one Ar atom on free-standing graphene with a four-atom hole (one C and its three neighbours)
functional: HSE06-D3(BJ) on r2SCAN+rVV10 geometries
remark: r2SCAN+rVV10 missed its lab check on the few such cases measured; assumes that the spin changes freely; partly strain, at r2SCAN+rVV10's lattice constant
activation energy for permeation from the physisorbed state: 5.02 eV